r²SCAN run on Hf3TlC2 (space group P63/mmc) finished: room-temperature resistivity = 16 uOhm cm
r²SCAN run on Pt2AuO6 (space group P42/mnm) finished: mass per unit volume = 11.21 g/cm³, formation energy with respect to competing phases = 126 meV/atom, cohesive energy of the solid = 3.83 eV per atom, DOS(EF) = 0.39 per eV per atom
r²SCAN run on DyFe2B6 (space group Immm) finished: mass per unit volume = 7.05 g/cm³, formation energy with respect to competing phases = 30 meV/atom, DOS(EF) = 0.23 per eV per atom
r2SCAN+rVV10 run on Cu2S (221) surface (space group Pn-3m) finished: γ_surf = 0.3 J m-2